Computed values

We ran r²SCAN+rVV10 with HSE06 band edges on BiOCl on PtTeSe (remark: this method failed a lab check: barrier for holes) and found that its valence band offset E_v(PtTeSe) − E_v(BiOCl) is 2.50 eV.

When a bilayer with MoSeS on top of MoSe2 is calculated with r²SCAN+rVV10 with HSE06 band edges (remark: this method failed a lab check: barrier for holes), the valence band offset E_v(MoSe2) − E_v(MoSeS) is 0.640 eV.

We ran r²SCAN+rVV10 with HSE06 band edges on WSeTe on WTe2 (remark: this method failed a lab check: barrier for holes) and found that its valence band offset E_v(WTe2) − E_v(WSeTe) is -0.0325 eV.

We ran r²SCAN+rVV10 with HSE06 band edges on a bilayer with PbI2 on top of InSe (remark: this method failed a lab check: barrier for holes) and found that its valence band offset E_v(InSe) − E_v(PbI2) is 0.344 eV.

When a bilayer with PtS2 on top of MoSSe is calculated with r²SCAN+rVV10 with HSE06 band edges (remark: this method failed a lab check: barrier for holes), the valence band offset E_v(MoSSe) − E_v(PtS2) is 1.24 eV.

When a bilayer with ZrNCl on top of GeI2 is calculated with r²SCAN+rVV10 with HSE06 band edges (remark: this method failed a lab check: barrier for holes), the valence band offset E_v(GeI2) − E_v(ZrNCl) is 1.17 eV.

We ran r²SCAN+rVV10 with HSE06 band edges on a bilayer with Sb2Te2Se on top of WSe2 (remark: this method failed a lab check: barrier for holes) and found that its valence band offset E_v(WSe2) − E_v(Sb2Te2Se) is -0.0733 eV.

We ran r²SCAN+rVV10 with HSE06 band edges on a bilayer with LaOI on top of PdSe2 (remark: this method failed a lab check: barrier for holes) and found that its valence band offset E_v(PdSe2) − E_v(LaOI) is 1.06 eV.

We ran r²SCAN+rVV10 with HSE06 band edges on a bilayer with WSeTe on top of HfSeS (remark: unreliable, as it has next to no gap; this method failed a lab check: barrier for holes) and found that its valence band offset E_v(HfSeS) − E_v(WSeTe) is -1.35 eV.

When PtSeS on PtSe2 is calculated with r²SCAN+rVV10 with HSE06 band edges (remark: this method failed a lab check: barrier for holes), the valence band offset E_v(PtSe2) − E_v(PtSeS) is 0.736 eV.

When a bilayer with HfSe3 on top of ZrNCl is calculated with r²SCAN+rVV10 with HSE06 band edges (remark: this method failed a lab check: barrier for holes), the valence band offset E_v(ZrNCl) − E_v(HfSe3) is -1.74 eV.

We ran r²SCAN+rVV10 with HSE06 band edges on ZrS2 on WSSe (remark: this method failed a lab check: barrier for holes) and found that its valence band offset E_v(WSSe) − E_v(ZrS2) is 1.71 eV.

We ran r²SCAN+rVV10 with HSE06 band edges on a bilayer with In2Se3-tet on top of WSi2N4 (remark: this method failed a lab check: barrier for holes) and found that its valence band offset E_v(WSi2N4) − E_v(In2Se3-tet) is -0.211 eV.

When a bilayer with ZnPS3 on top of phosphorene is calculated with r²SCAN+rVV10 with HSE06 band edges (remark: this method failed a lab check: barrier for holes), the valence band offset E_v(phosphorene) − E_v(ZnPS3) is 1.38 eV.

When a bilayer with PtSe2 on top of PtTe2 is calculated with r²SCAN+rVV10 with HSE06 band edges (remark: this method failed a lab check: barrier for holes), the valence band offset E_v(PtTe2) − E_v(PtSe2) is 1.12 eV.

We ran r²SCAN+rVV10 with HSE06 band edges on a bilayer with WSeTe on top of CdI2 (remark: this method failed a lab check: barrier for holes) and found that its valence band offset E_v(CdI2) − E_v(WSeTe) is -2.01 eV.